{"formula": "Co3PtSi4", "sg": "R3", "case": "at 4 GPa", "xc": "LDA", "density of states within about 0.2 eV of the Fermi level [states/eV per atom]": 0.418}
{"formula": "Mn2Pd3Ni3", "sg": "P4mm", "xc": "PBEsol", "density of states within about 0.2 eV of the Fermi level [states/eV per atom]": 0.994, "spin polarisation near the Fermi level [%]": -8.50, "largest spin moment on one atom [μB]": 3.532}
{"formula": "Ni4PdCoFe2", "sg": "Pmmm", "xc": "PBEsol", "density of states within about 0.2 eV of the Fermi level [states/eV per atom]": 0.624, "spin polarisation near the Fermi level [%]": -53.34, "largest spin moment on one atom [μB]": 2.859}
{"formula": "BiFeBr", "sg": "Pmn2_1", "xc": "PBE", "density of states within about 0.2 eV of the Fermi level [states/eV per atom]": 0.672, "spin polarisation near the Fermi level [%]": -45.22, "largest spin moment on one atom [μB]": 2.297}
{"formula": "VTa4N5", "sg": "P-6m2", "case": "(0001) in-plane biaxial strain of +1.6%, no out-of-plane cell relaxation", "xc": "r2SCAN", "density of states within about 0.2 eV of the Fermi level [states/eV per atom]": 0.055, "energy relative to the unstrained cell [meV/atom]": 13.72, "mean in-plane stress, positive in tension [GPa]": 12.87}
{"formula": "In2AuCuAg4", "sg": "Pmm2", "xc": "r2SCAN", "density of states within about 0.2 eV of the Fermi level [states/eV per atom]": 0.298}
{"formula": "W3Mo5", "sg": "C2", "case": "-2.4% biaxial strain in the (001) plane", "xc": "r2SCAN", "density of states within about 0.2 eV of the Fermi level [states/eV per atom]": 0.504, "mean in-plane stress, positive in tension [GPa]": -13.01}
{"formula": "Tl2HI", "sg": "P4/mmm", "case": "1 GPa", "xc": "revPBE", "density of states within about 0.2 eV of the Fermi level [states/eV per atom]": 0.068}
{"formula": "Al2Cu3Co3", "sg": "R-3m", "case": "constrained to the Ru3Cu3Al2 lattice", "xc": "PBE", "density of states within about 0.2 eV of the Fermi level [states/eV per atom]": 0.930, "spin polarisation near the Fermi level [%]": -63.25, "largest spin moment on one atom [μB]": 1.929}
{"formula": "Au3Cu", "sg": "Pm-3m", "case": "+1% uniaxial strain along [001]", "xc": "PBEsol", "remark": "doubtful", "density of states within about 0.2 eV of the Fermi level [states/eV per atom]": 0.317}
{"formula": "AlBAsSb", "sg": "R3m", "case": "(0001) biaxial strain, ε = -0.75%", "xc": "PW91", "density of states within about 0.2 eV of the Fermi level [states/eV per atom]": 0.183, "mean Fermi velocity [10⁵ m/s]": 3.941}
{"formula": "Ru2VTa", "sg": "P4/mmm", "xc": "LDA", "density of states within about 0.2 eV of the Fermi level [states/eV per atom]": 0.985, "mean Fermi velocity [10⁵ m/s]": 3.429}
{"formula": "In4C2Ge", "sg": "R3m", "xc": "rev-vdW-DF2", "density of states within about 0.2 eV of the Fermi level [states/eV per atom]": 0.317}
{"formula": "B2 AlCo", "case": "(001) biaxial strain, ε = +2%", "xc": "r2SCAN", "density of states within about 0.2 eV of the Fermi level [states/eV per atom]": 0.399, "mean Fermi velocity [10⁵ m/s]": 2.752, "energy relative to the unstrained cell [meV/atom]": 10.54, "mean in-plane stress, positive in tension [GPa]": 7.368}
{"formula": "PdTiSi2", "sg": "Pmc2_1", "case": "(001) biaxial strain, ε = +3%", "xc": "r2SCAN", "remark": "doubtful: the average over energy may be far from the value at the Fermi level itself, and can even change the other way", "density of states within about 0.2 eV of the Fermi level [states/eV per atom]": 0.356}
{"formula": "PtCo3GeSi3", "sg": "Pm", "xc": "LDA (VWN)", "remark": "doubtful", "density of states within about 0.2 eV of the Fermi level [states/eV per atom]": 0.336}
{"formula": "TaScC2", "sg": "R-3m", "case": "(0001) biaxial strain, ε = -0.8%", "xc": "PBE", "density of states within about 0.2 eV of the Fermi level [states/eV per atom]": 0.145, "energy relative to the unstrained cell [meV/atom]": 2.783, "mean in-plane stress, positive in tension [GPa]": -4.318}
{"formula": "WMnF6", "sg": "R-3", "case": "(0001) in-plane biaxial strain of +1.6%, no out-of-plane cell relaxation", "xc": "PBE", "density of states within about 0.2 eV of the Fermi level [states/eV per atom]": 0.808, "spin polarisation near the Fermi level [%]": -100, "largest spin moment on one atom [μB]": 4.521}
{"formula": "NbSSe", "case": "atomically thin sheet", "xc": "PBEsol", "density of states within about 0.2 eV of the Fermi level [states/eV per atom]": 0.879, "mean in-plane Young's modulus of the sheet [N/m]": 92.96}
{"formula": "NiPtRu2", "sg": "P3m1", "case": "(0001) biaxial strain, ε = -0.5%", "xc": "r2SCAN", "remark": "doubtful: the average over energy may be far from the value at the Fermi level itself, and can even change the other way", "density of states within about 0.2 eV of the Fermi level [states/eV per atom]": 1.216}
{"formula": "NiPtSi", "sg": "F-43m", "case": "5 GPa", "xc": "WC", "density of states within about 0.2 eV of the Fermi level [states/eV per atom]": 0.579, "mean Fermi velocity [10⁵ m/s]": 6.927}
{"formula": "ZrSi", "sg": "P6_3/mmc", "case": "(0001) biaxial strain, ε = -0.8%", "xc": "LDA", "remark": "doubtful: the k-mesh, or the interpolation on it, may be too coarse", "density of states within about 0.2 eV of the Fermi level [states/eV per atom]": 0.374, "mean Fermi velocity [10⁵ m/s]": 3.941}
{"formula": "Ni2CoGe6", "sg": "I4/mmm", "case": "(001) biaxial strain, ε = +0.5%", "xc": "PBE", "density of states within about 0.2 eV of the Fermi level [states/eV per atom]": 0.414, "energy relative to the unstrained cell [meV/atom]": 0.307, "mean in-plane stress, positive in tension [GPa]": 0.709}
{"formula": "Li3Cd", "sg": "Fm-3m", "case": "on the lattice of Li3Pt", "xc": "LDA", "density of states within about 0.2 eV of the Fermi level [states/eV per atom]": 0.363, "mean Fermi velocity [10⁵ m/s]": 8.707}